DD-PBE0 on HSE06 geometries run on HfZrO4 (space group Pc), vacancy of O next to a vacancy of O, polar orthorhombic phase, Hf and Zr in alternate (001) planes, charge +1, spin 1/2, on the O site with 1 Hf and 2 Zr at a mean 2.11 Å and the O site with 2 Hf and 2 Zr at a mean 2.19 Å, about C1 symmetry, nucleus: Zr with 6 O at 2.10 to 2.21 Å, with the most spin finished: ⁹¹Zr quadrupole coupling constant CQ = -56.9 MHz, net spin within the atom's Voronoi cell = 0.257 electrons
r2SCAN run on additional O atom in a-W₃₆Si₁₄N₅₀, in one cell, at the highest saddle of the easiest endless path, with nearby atoms Si 1.80, W 2.03, W 2.13 Å away, without zero-point energy (remark: not checked against measurements; for H in metallic glasses such barriers are mostly above the measured ones; a learned potential made the glass) finished: Ea,perm (per atom, vs. triplet O₂ gas) = -0.62 eV, Ea for diffusion = 3.68 eV
rev-vdW-DF2 run on reaction Ni(CH₂CHCH₂)₂* + H* → Ni(CH₂CHCH₂)* + CH₃CHCH₂* on Ni-terminated δ-Ni₂Si(100) (axes b < a < c) (remark: this method puts whole depositions too far uphill) finished: ΔrE for separately adsorbed species = -0.74 eV
r2SCAN on r2SCAN+rVV10 geometries run on amorphous SiO2 with 4.1 OH per nm², C atom (in a molecule with no bond to the surface; bonded to 2 H and 2 C; C-C 1.48 to 1.52 Å) of intact adsorbed butanal, coverage 0.69 per nm² (remark: one small patch, and a learned potential made the glass; the surface is metastable, as it has a lower form; at best metastable, as a reacted form is lower) finished: Bader effective charge of carbon in the ground state = 0.02 e, final-state Bader charge of C, including the core-hole charge = -1.10 e, screening electrons gained by the adsorbate with the core hole (Bader count, which overstates charge transfer) = 0.07